Compound, Space group, System, Functional, Remark, Result, lab value
Zr2OsCo, "R-3m, #166", "biaxial ε_∥ = -3%, (110) plane", HISS, not the ground state, magnetic moment 0.0 μB per atom, -
AlB2-type molybdenum diboride, -, -0.5% strain applied along the [1-100] axis, DFT-PBEsol, -, calculated band gap 0.0 eV, "unstrained MoB2 (hexagonal, P6/mmm): band gap = 0 eV (metallic, no gap)"
NbNi2Si2, "I4/mmm, #139", -, DFT-PBEsol, -, average volume per atom 13 Å^3/atom, -
TiNb3S6Se2, "R-3m, #166", -, PET-OMAD-S (machine-learned potential), -, polycrystalline shear modulus in the Voigt-Reuss-Hill approximation 30.11 GPa; modulus of elasticity (Hill average) 77.20 GPa; elastic stiffness constant C11 93.81 GPa; elastic stiffness constant C12 38.06 GPa; elastic stiffness constant C13 39.37 GPa; elastic stiffness constant C33 111.3 GPa, -
Cu2CoGeTe4, "I-42m, #121", -, DFT-HSE06, not the ground state; doubtful: it includes the strain energy of another functional's geometry, E_form -0.3 eV per atom, -
Ca3Au2AgTl3, P-62m, -, TM, doubtful, average DOS within approximately ±0.2 eV of the Fermi level 0.542 states/eV per atom, -
AgHf2N3, P-3m1, on the lattice of NaHf2N3, PET-OMAD-S+D3(BJ) (machine-learned potential), -, elastic stiffness constant C11 374.3 GPa; elastic stiffness constant C12 161.8 GPa; elastic stiffness constant C13 110.1 GPa; elastic stiffness constant C33 237.3 GPa; elastic stiffness constant C44 -68.66 GPa, -
MgZrGa6, "Cm, #8", -, DFT-HSE06, doubtful: it includes the strain energy of another functional's geometry, E_form -0.3 eV per atom, -
TlInCl6, C2, -1.2% biaxial strain in the (001) plane, HSE06+D3, -, distance from Cl to its farthest first-shell neighbor 2.593 angstrom; strain along the (001) plane normal 0.502 %, -
Hf2WSi2Ge, "Cmmm, #65", -, HLE17, -, average DOS within approximately ±0.2 eV of the Fermi level 0.589 states/eV per atom, -
C5FeO5, "C2/c, #15", -, HSE06+D3, -, calculated band gap 4.9 eV, -
IrPt2PdSi4, "Pm, #6", -, SevenNet-l3i5 (machine-learned potential), -, E_form -0.7 eV per atom, -
Ru3GaGe2, P6/mmm, -, DFT-PBEsol, -, ρ_calc 8.759 g/cm3; nearest-neighbor distance averaged over all atoms 2.536 angstrom; lattice parameter along the a axis 5.365 angstrom; length of lattice vector c 3.942 angstrom; mean Ru-site bond distance (CN = 10) 2.612 angstrom, -
CaPtPdGe2, "I-4m2, #119", -, PET-OMat-S (machine-learned potential), without LO-TO splitting, ω_max(Γ) 225 1/cm, -
anatase titanium(IV) oxide, "I4_1/amd, #141", -0.5% strain applied along the [100] axis, revM06, -, calculated min. direct gap 6.148 eV; median energy of optical transitions 9.976 eV, "unstrained TiO2 (anatase, I41/amd): smallest direct gap = 3.5 eV"
CaAsO3, R-3, -, DFT-r2SCAN, -, ρ_calc 4.697 g/cm3; nearest-neighbor distance averaged over all atoms 1.976 angstrom; lattice parameter along the a axis 5.519 angstrom; length of lattice vector c 13.11 angstrom; mean As-site bond distance (CN = 6) 1.979 angstrom, -
C12H6N2O2S2, P21/c, at 4 GPa, HSE06+D3(BJ), doubtful, harmonic mean of the directional hole effective masses 2.371 m₀, -
NbCoGe, "Pnma, #62", +1.5% strain applied along the [001] axis, PET-MAD-S 1.6 (machine-learned potential), -, average volume per atom 14 Å^3/atom, -
Co5PdNi2, R3m, at 5 GPa, DFT-PBEsol, -, magnetic moment 1.2 μB per atom, -
Sr3Hf2Se7, "I4/mmm, #139", -, DFT-HSE06, -, E_form -1.7 eV per atom, -
FeCo6Sb, "P4/mmm, #123", -, PET-OMat-S (machine-learned potential), -, lowest q = 0 optical phonon frequency ν_opt (minus sign if imaginary) 111.4 1/cm, -
FeSiAl, "I4mm, #107", -, PBEsol+SOC, -, average DOS within approximately ±0.2 eV of the Fermi level 0.393 states/eV per atom; largest local magnetic moment (spin contribution) 0.996 μ_B; maximum on-site orbital magnetic moment (absolute value) 0.015 μ_B, -
Sn2SiGe2, R3m, -, DFT-HSE06, doubtful: it includes the strain energy of another functional's geometry, E_form 0.1 eV per atom, -
Cs2TlBr3, "Immm, #71", -, RS-DDH, -, calculated min. direct gap 5.711 eV, -
Nb (columbium), -, strained +5.4% in shear between [110] and [001], SCAN, "doubtful: the k-mesh, or the interpolation on it, may be too coarse", E_strain 1.958 meV/atom; shear stress 0.639 GPa, -
TiAg6Al5, "Cmmm, #65", -, DFT-r2SCAN, -, lattice parameter along the a axis 4.062 angstrom; cell parameter along the b axis 12.26 angstrom; length of lattice vector c 7.928 angstrom; ρ_calc 6.981 g/cm3; nearest-neighbor distance averaged over all atoms 2.790 angstrom; shortest center-to-vertex distance in the Al coordination polyhedron 2.742 angstrom, -
RhC6N6H3, P-31m, -, DFT-PBEsol, -, θ_D from the mean sound velocity 480.9 K, -
ZrTiSe2Te2, "P3m1, #156", at 1.5 GPa, r²SCAN+rVV10, -, average DOS within approximately ±0.2 eV of the Fermi level 0.282 states/eV per atom, -
SrSbVO5, P-1, -, DFT-HSE06, -, lattice parameter along the a axis 5.882 angstrom; cell parameter along the b axis 7.090 angstrom; length of lattice vector c 7.312 angstrom; ρ_calc 4.351 g/cm3; nearest-neighbor distance averaged over all atoms 1.875 angstrom; shortest center-to-vertex distance in the V coordination polyhedron 1.656 angstrom, -
Pt3AgRu4, "P2/m, #10", -, DFT-PBEsol, -, E_form 0.1 eV per atom, -
Rb2GeClBr3, "Immm, #71", -, DFT-HSE06, -, calculated band gap 1.7 eV, -
FeCuP2O6, "R3, #146", -, DFT-PBEsol, "doubtful: the cells may be in different spin or electronic states, so their differences needn't come from the stated change", energy at which optical absorption first reaches 10 per micrometre 0.491 eV; reflectivity at 589 nm 15.45 %; refractive index at 589 nm 2.021; extinction coefficient k at 589 nm 0.659; refractive index at 193 nm 1.645; extinction coefficient k at 193 nm 0.526, -